crystal & space group & method & remark & E_f [eV/atom] \\
\hline
Cd₂MgZn₃Te₆ & P1 & DFT-LDA & doubtful: it includes the strain energy of another functional's geometry & -0.5 \\
Sn2Ge3S2Se3 & R3m & DFT-LDA & doubtful: it includes the strain energy of another functional's geometry & -0.3 \\